First-principles data

When the (C_O + H_i) complex in monoclinic hafnium oxide (space group P21/c, #14) (charge 0, spin 1/2, on the O site with 3 Hf at a mean 2.08 Å, about C1 symmetry, nucleus: Hf with 6 O at 2.08 to 2.21 Å, 1 C at 2.18 Å and 1 H at 2.24 Å, 2.18 Å from the atom with the most spin) is calculated with PBEsol on HSE06 geometries (remark: this charge is never the stable one), the integrated spin magnetization in the atom's Voronoi volume is 0.016 electrons.
We ran PBE0-D3(BJ)//ωB97X-D3(BJ) on the electron-induced ion-pair dissociation of gaseous Rh(CO)(PF3) into CO⁺ and Rh(PF3)⁻ (remark: not checked against measurements) and found that its thermodynamic threshold energy at 0 K is 14.34 eV.
We ran r2SCAN-D4/SMD//B3LYP-D4 on the aqueous cleavage of the Si-O bond of Si(OH)2-O in the ring Si(OH)2O(SiH2O)2 (a cluster model of strained SiO2) by acid hydrolysis with H3O⁺ (microsolvated by 3 extra waters, 1 mol/L etchant, associative route) (remark: this method missed its lab check; in ωB97M-V/SMD it lies below a neighboring minimum, so is no barrier from that side; probably too high, as the hydronium must stay beside the bond) and found that its relative Gibbs energy of TS1 (Si-O formation, 25 °C, separated reactants taken as zero) is 69.1 kJ mol⁻¹, its Gibbs free energy of the second transition state (H transfer) relative to the separated reactants at 25 °C is 84.9 kJ mol⁻¹ and its Gibbs free energy change from the isolated reactants to the third transition state (coupled Si-O cleavage and H transfer) at 25 °C is 86.4 kJ mol⁻¹.
We ran LDA on r2SCAN+rVV10 geometries on V_O at a (100) 180° domain wall in tetragonal PbTiO3 (SrTiO3-clamped a and b axes, net charge +2 on the defect, crystal coordinates (0.5, 0, 0.5) in the non-polar parent cell, defect density on the wall 1 per 65 Å², wall moving as a whole flat front) (remark: not checked against measurements; uncorrected for its images' field, which can attract the wall; may not be converged with the cell's length) and found that its Eb (wall step through the defect, easier direction) is 0.473 eV, its domain-wall step barrier through the defect, harder direction is 0.474 eV, its overall DW propagation barrier across the defect site (easier direction) is 0.587 eV and its largest overall uphill energy for the domain wall to get past the defect, harder of the two directions is 0.590 eV.
When an O atom (bonded to 1 In and 2 Ga; 2.81 Å from the defect) at an O vacancy holding one H (charge +1; as H on metal; the missing O was bonded to 1 In, 1 Ga and 1 Zn; nearest metals Ga at 1.7 Å, Zn at 2.0 Å, In at 2.3 Å, Ga at 2.8 Å and Ga at 3.3 Å) in amorphous InGaZnO4 of low density (5.53 g/cm³) is calculated with r²SCAN (remark: such values missed their lab check; a learned potential made the glass; includes a lasting rearrangement of the glass), the electric quadrupole coupling constant C_Q of the O-17 nucleus is 6.24 MHz and the electric-field-gradient (EFG) asymmetry η is 0.34.
When the reaction Mo(NH)(PF3)* → MoN(PF3)* + H* on Mo/N-terminated β-Mo2N(001) is calculated with RPBE//rev-vdW-DF2 (remark: the barrier may be far too high, as the path may not begin at the reactant's lowest pose), the energy barrier for the surface reaction from the adsorbed initial state is 1.21 eV.
We ran r2SCAN+rVV10 on a tetragonal P4mm BaTiO3(001) ferroelectric capacitor with Fe(001) electrodes under short-circuit boundary conditions (17 cation planes thick, ending in TiO2, bcc Fe strained to fit the film, abrupt single-domain model, planes counted from the interface that the polarization points away from) (remark: not checked against measurements) and found that its average Bader charge of the cations in cation plane 1 is 2.10 e, its average Bader charge of the cations in cation plane 2 is 1.57 e, its average Bader charge of the cations in cation plane 3 is 2.29 e, its average Bader charge of the cations in cation plane 4 is 1.56 e, its average Bader charge of the cations in cation plane 5 is 2.29 e and its average Bader charge of the cations in cation plane 6 is 1.56 e.
When the surface reaction TiCl3* → TiCl2* + Cl* on the Al-terminated γ-TiAl(110) surface is calculated with harmonic transition-state theory on rev-vdW-DF2 (remark: this method missed its lab check on barriers), the log10 of the forward rate coefficient in s⁻¹ at 200 °C is 8.6, the log10 of the forward rate coefficient in s⁻¹ at 300 °C is 9.3, the log10 of the forward rate coefficient in s⁻¹ at 400 °C is 9.8 and the log10 of the site-normalized backward rate constant in s⁻¹ at unit coverages, 300 °C is 11.8.